Simulation summary

Q: What does RPA@r2SCAN give for BaSiAs₂O₈ (C2/m)?
A: The E_form is -2.25 eV per atom.

Task: estimate the rVV10 result for Mo₃VSe₈ (Pmm2).
Answer: bulk modulus 49 GPa

Q: What does r²SCAN give for CaNaAuGeS4 (C2) (-1.5% biaxial strain in the (010) plane)?
A: The mean atomic volume is 23.1 Å³/atom.

Task: estimate the WC result for SrPdBi₂O₆ (R3).
Answer: directionally averaged hole effective mass (harmonic mean) 4.122 m_0

Q: What does rSCAN give for CrIr₂ (I4/mmm)?
A: The mean atomic volume is 13.3 Å³/atom.

Q: What does GGA-PBEsol give for NaBaHgBi (F4̄3m)?
A: The bulk modulus is 28 GPa.

Task: estimate the PBEsol+D3(BJ) result for HgZn₅Te₆ (P3m1) (remark: doubtful: it includes the strain energy of another functional's geometry).
Answer: E_form -0.25 eV per atom

Task: estimate the PBEsol+DMFT result for orthorhombic La₂CuO₄ (uniaxial strain ε = +3% along [010]).
Answer: largest long-lived d-shell local moment in the paramagnetic state 0.770 Bohr magnetons and largest instantaneous d-shell magnetic moment 0.912 Bohr magnetons